PBEsol predicts that a neutral O interstitial in SnSiO4 [P21] (24-atom cell, from the pure elements) has a formation energy of 1.41 eV. PBE predicts that Si2CGe(110) [Pmn2_1] (9.2 Å slab) has a density of states within about 0.2 eV of the Fermi level of 0.233 states/eV per atom. PBE gives Cs3V2CrF12 [Amm2] (remark: doubtful: it includes the strain energy of another functional's geometry) a formation energy of -3.10 eV/atom. optB86b-vdW gives a neutral Pb interstitial in rock-salt PbSe [Fm-3m] (32-atom cell, Pb-rich) (remark: doubtful: it includes the strain energy of another functional's geometry) a formation energy of 2.55 eV. PBEsol predicts that BaHfTe3(100) [Pnma] (16.1 Å slab) has a calculated band gap of 0.70 eV. vdW-DF-cx predicts that a neutral missing germanium atom (site 1 of 2) in Ge2PbC3 [P3m1] (24-atom cell, μi = μi(pure element)) (remark: doubtful: it includes the strain energy of another functional's geometry) has a formation energy of 0.58 eV. HSE06@PBE predicts that SnSi2Ge3 [I-4m2] has a calculated band gap of 0.81 eV. LDA (VWN) gives the (001) surface of AuZr2 [I4/mmm] (22.8 Å film) a density of states within about 0.2 eV of the Fermi level of 0.893 states/eV per atom. MS2 predicts that Cd6S5Se [P1] has a hole mass (harmonic mean over directions) of 0.398 m_e. r2SCAN predicts that Al substituting for Si in YRu2Si2 [I4/mmm] (1 in 10) has a density of states within about 0.4 eV of the Fermi level of 0.471 states/eV per atom. PBEsol predicts that a (100) slab of VO2(R) (11.3 Å slab) has a magnetic moment of 0.33 μB/atom. PBEsol gives a (110)-oriented film of CdZnTe2 (≈9 Å thick, Te → S substitution at the outermost Te sites) a mean distance to the nearest neighbour of 2.450 Å, a height between the outermost atoms of 6.316 Å and a distance from a replaced site to the nearest atom of the rest of the film of 2.291 Å.